DFT results

band alignment (HSE06, as a correction to r2SCAN+U) predicts that the (100) surface of murdochite-type Ni6MnO8 [Fm-3m] has a HSE06 CBO vs. GaAs of 0.92 eV, a HSE06 VBO for holes coming from GaAs of 1.14 eV and a HSE06 limiting barrier height from GaAs at the most stable surface of 0.92 eV.

band alignment (HSE06, as a correction to r2SCAN) gives the (001) surface of Zr3TiO8 [I-42m] (remark: about 0.5 eV more on a face of like energy) a HSE06 CBO vs. GaAs of 0.44 eV and a HSE06 limiting barrier height from GaAs at the most stable surface of 0.44 eV.